DFT results

Calculations on cesium magnesium ferrocyanide (Cs₂MgFe(CN)₆) (Fm3̄m, No. 225) with r²SCAN yield a bulk modulus of 55 GPa.
Calculations on Sn2Se3S (P-1) with r2SCAN+rVV10 yield a bulk modulus of 31 GPa.
Calculations on Sc₃Mg₃Pd₂ (P6̄2m, No. 189) with r²SCAN yield a bulk modulus of 74 GPa.
With r²SCAN, we obtain for Y₃Si₂ (Immm, No. 71) a bulk modulus of 67 GPa.
Calculations on YNbCo₄B₄ (P4/mmm, No. 123) with r²SCAN yield a bulk modulus of 199 GPa.
With r²SCAN, we obtain for RbZn₄As₃ (P4/mmm, No. 123) a bulk modulus of 38 GPa.
With r²SCAN, we obtain for Sc₂PdAl₈ (P4/mmm, No. 123) a bulk modulus of 100 GPa.
With r²SCAN, we obtain for CaLaGa₃OS₆ (P2₁, No. 4) a bulk modulus of 61 GPa.
With r²SCAN, we obtain for Hf₂TiPd₄Sb₄ (I4̄2m, No. 121) a bulk modulus of 116 GPa.
With r²SCAN, we obtain for Co₅In₆ (Immm, No. 71) a bulk modulus of 99 GPa.
Calculations on Zr3Rh2IrAl3 (P-62m) with r²SCAN yield a bulk modulus of 164 GPa.
Calculations on Ta₆MoPd (I4/mmm, No. 139) with r²SCAN yield a bulk modulus of 219 GPa.
With r²SCAN, we obtain for Sc₂RhGa₂ (C2/m, No. 12) a bulk modulus of 103 GPa.
Calculations on YMgGaSn (Pmmm, No. 47) with r²SCAN yield a bulk modulus of 61 GPa.
Calculations on Ti4InGeN2 (P-6m2) with r²SCAN yield a bulk modulus of 164 GPa.
With r²SCAN, we obtain for Ba₂As₆O₁₁ (P1, No. 1) a bulk modulus of 32 GPa.
Calculations on Ca₈RhAg₂ (C2/m, No. 12) with r²SCAN yield a bulk modulus of 23 GPa.
With r²SCAN, we obtain for Cd2P3I (C2/c) a bulk modulus of 52 GPa.
Calculations on pseudowollastonite (monocalcium silicate) (C2/c, No. 15) with r²SCAN yield a bulk modulus of 89 GPa. When CaSiO3 (perovskite, Pm-3m) is measured, the bulk modulus is 246 GPa (third-order Birch-Murnaghan fit, X-ray diffraction compression).
Calculations on MnPd4Cu3 (P4/mmm) with r²SCAN yield a bulk modulus of 163 GPa.
With r²SCAN, we obtain for Hf₄SnAsN₂ (P6̄m2, No. 187) a bulk modulus of 172 GPa.
With r2SCAN+U, we obtain for SrLaCoO₄ (Cmcm, No. 63) a bulk modulus of 162 GPa.
Calculations on Ho₂Co₃Si₅ (C2/c, No. 15) with r²SCAN yield a bulk modulus of 151 GPa.
With r²SCAN, we obtain for ZrRh₆Al₅ (Cmmm, No. 65) a bulk modulus of 205 GPa.
With r2SCAN+rVV10, we obtain for SrLaCuTe₂Se (Cmcm, No. 63) a bulk modulus of 46 GPa.
Calculations on LaCu₂Sb₂O₄Te₂ (I4/mmm, No. 139) with r2SCAN+rVV10 yield a bulk modulus of 63 GPa.
Calculations on V₆W₅Mn (Immm, No. 71) with r²SCAN yield a bulk modulus of 218 GPa.
With r2SCAN+rVV10, we obtain for C6H16Cu2N2O12 (P-1) a bulk modulus of 24 GPa.
Calculations on suzukiite (BaVSi₂O₇) with r2SCAN+U yield a bulk modulus of 101 GPa.
With r²SCAN, we obtain for Au₂ZnAl₂ (Pmmn, No. 59) a bulk modulus of 117 GPa.
With r2SCAN+rVV10, we obtain for PtRh₂Te₆ (P3̄1m, No. 162) a bulk modulus of 60 GPa.
Calculations on CoTa₂Se₆ (P1̄, No. 2) with r2SCAN+rVV10 yield a bulk modulus of 40 GPa.